With r2SCAN-D4/SMD//B3LYP-D4 with 12 explicit outer waters, we obtain for the aqueous half-reaction [MoO3Cl]⁻ + H2O + e⁻ ⇌ [MoO2Cl(OH)2]²⁻ (remark: the method's mean absolute error on like measurements is 0.30 V) a standard reduction potential vs SHE of -0.59 V.

Calculations on the aqueous half-reaction [Cr(H2O)6]³⁺ + e⁻ ⇌ [Cr(H2O)6]²⁺ with ωB97M-V/SMD//B3LYP-D4 with no outer waters and a literature proton hydration energy (remark: this method missed its lab check; the method's mean absolute error on like measurements is 0.49 V) yield a standard reduction potential vs SHE of 0.56 V.

With r2SCAN-D4/SMD//B3LYP-D4 with no outer waters, we obtain for the aqueous half-reaction [Ce(OH)3(H2O)4]⁺ + H⁺ + e⁻ ⇌ [Ce(OH)2(H2O)5]⁺ (remark: the same calculation in ωB97M-V/SMD missed its lab check; the method's mean absolute error on like measurements is 0.26 V; Ce's f orbital was held fixed, which can move it by several kJ/mol) a standard reduction potential vs SHE of 0.29 V.

With r2SCAN-D4/SMD//B3LYP-D4 with 12 explicit outer waters, we obtain for the aqueous half-reaction [Ir(OH)5(H2O)]⁻ + e⁻ ⇌ [Ir(OH)5(H2O)]²⁻ (remark: the method's mean absolute error on like measurements is 0.30 V) a standard reduction potential vs SHE of -0.24 V.